{"compound": "Bi2SeS3", "space_group": "Cmc21", "method": "HSE", "calculated energy gap [eV]": 1.65}
{"compound": "Sc3YSe6", "space_group": "R3", "method": "HSE", "calculated energy gap [eV]": 2.20}
{"compound": "Sr5Ca2Mg4O5N4", "space_group": "R3m", "method": "DD-r2SCANH with spin-orbit coupling", "calculated energy gap [eV]": 3.92}
{"compound": "GeSi3", "space_group": "I-42d", "method": "HSE", "calculated energy gap [eV]": 1.09}
{"compound": "TaAlPb2O6", "space_group": "Fm-3m", "method": "DD-r2SCANH with spin-orbit coupling", "calculated energy gap [eV]": 3.87}
{"compound": "RuNbSb half-Heusler", "system": "start: r²SCAN", "method": "GW (G0W0 from r2SCAN)", "calculated energy gap [eV]": 0.59}
{"compound": "Hf2ON2", "space_group": "P1", "method": "an optimally tuned hybrid with spin-orbit coupling", "calculated energy gap [eV]": 3.15}
{"compound": "Be7Si11C4N14", "space_group": "Pmc21", "method": "HSE", "calculated energy gap [eV]": 5.02}
{"compound": "Al2Te2Se", "space_group": "Cc", "method": "HSE", "calculated energy gap [eV]": 2.88}
{"compound": "Zr9Li17N17", "space_group": "R3m", "method": "r²SCAN", "calculated energy gap [eV]": 0.00}
{"compound": "In2Si4O9", "space_group": "P63/m", "method": "r²SCAN", "calculated energy gap [eV]": 2.70}
{"compound": "BiCu16Zn7GaGe7S32", "space_group": "P1", "method": "r2SCANh", "calculated energy gap [eV]": 1.39}
{"compound": "Sn5Cu3Ir2Hf4Sc", "space_group": "C2", "method": "HSE", "calculated energy gap [eV]": 0.23}
{"compound": "LaBe3N3", "space_group": "Pm-3n", "method": "HSE", "calculated energy gap [eV]": 2.69}
{"compound": "Zn(N3)2", "space_group": "P21/c", "method": "HSE", "calculated energy gap [eV]": 4.91}
{"compound": "NiFe2Si", "space_group": "F-43m", "method": "r²SCAN", "calculated energy gap [eV]": 0.00}